DFT results

Crystal	Symmetry	System	Method	Result
Hf5W2	R-3m	-	DFT (PBEsol)	E_form 0.15 eV atom⁻¹
MoVTe4	P-3m1	+2% biaxial strain in the (0001) plane	rev-vdW-DF2	DOS within ~0.4 eV of EF 0.345 states/eV per atom; spin polarisation of the electronic states near the Fermi level -19.86 %; maximum atom-resolved spin moment 0.861 Bohr magnetons; strain energy per atom 8.068 meV per atom; average in-plane stress (tensile positive) 2.516 GPa